* (110)-oriented PtNiSi2 surface (space group P4mm), 6.9 Å thin film: GGA-PBEsol N(E) within ~0.2 eV of EF 0.275 states/eV per atom
* (110)-oriented MnZn surface (space group Pm-3m), 8.5 Å thin film: GGA-PBE (remark: not the ground state) N(E) within ~0.2 eV of EF 0.887 states/eV per atom, maximum spin magnetic moment on a single atom 3.315 Bohr magnetons
* (110)-oriented Ni2MgSn surface (space group Fm-3m), 6.5 Å thin film: GGA-PBEsol N(E) within ~0.2 eV of EF 0.601 states/eV per atom
* (110)-oriented AuCu2Sn3 surface (space group C2/m), 4.1 Å thin film: GGA-PBEsol N(E) within ~0.2 eV of EF 0.486 states/eV per atom
* (101)-oriented theta-Al2Cu surface (space group I4/mcm), 3.8 Å thin film: PBE+D4 N(E) within ~0.2 eV of EF 0.517 states/eV per atom
* InBP2 (space group P3m1), (11-20) surface, 5.5 Å film: GGA-PBEsol N(E) within ~0.2 eV of EF 0.330 states/eV per atom
* (0001)-oriented C40 TaSi2 surface (space group P6422), 6.6 Å thin film: PW91 N(E) within ~0.2 eV of EF 0.815 states/eV per atom
* (100)-oriented tetragonal YC2 surface (space group I4/mmm), 3.6 Å thin film: r²SCAN (remark: doubtful) N(E) within ~0.2 eV of EF 0.333 states/eV per atom
* (001)-oriented TiNbN2 surface (space group I41/amd), 8.6 Å thin film: GGA-PBEsol N(E) within ~0.2 eV of EF 0.458 states/eV per atom
* TaS2 (space group R-3m): DFT-LDA N(E) within ~0.2 eV of EF 0.486 states/eV per atom
* (10-10)-oriented NiAs-type NiBi surface, 3.6 Å thin film: DFT-LDA N(E) within ~0.2 eV of EF 1.373 states/eV per atom
* (0001)-oriented hcp Ag surface (space group P63/mmc), 4.7 Å thin film: WC+SOC N(E) within ~0.2 eV of EF 0.303 states/eV per atom